DFT results

Within DD-PBE0 on HSE06 geometries, Si on the C site next to vanadium on the Si site in 4H-SiC (No. 186) (4H polytype, charge +2, spin 1/2, on the hexagonal site of C and the hexagonal site of Si, about Cs symmetry, nucleus: Si with 4 C at 1.88 to 1.90 Å, 3.59 Å from the atom with the most spin, mean of 2 alike) (remark: rough, as it's sensitive to the k-mesh; the isotropic part lacks core polarization) is found to have an isotropic HFCC of ²⁹Si of -9.28 MHz and an A_dip(²⁹Si) (A∥ = A_iso + 2A_dip) of -0.81 MHz.

Within HSE06 hybrid DFT, a S_Si center in Si (charge +1, spin 1/2, about Td symmetry, nucleus: Si with 4 Si at 2.34 to 2.37 Å, 2.34 Å from the atom with the most spin, mean of 12 alike) (remark: the isotropic part lacks core polarization) is found to have an isotropic HFCC of ²⁹Si of 5.51 MHz and an A_dip(²⁹Si) (A∥ = A_iso + 2A_dip) of 0.16 MHz.